Computed values

Task: estimate the r2SCAN+rVV10 result for OH adsorbed on unsupported graphene (coverage 0.77 per nm², intact).
Answer: shortest bond from adsorbate O to surface C 1.49 Å and largest change in O-H bond length on adsorption -0.007 Å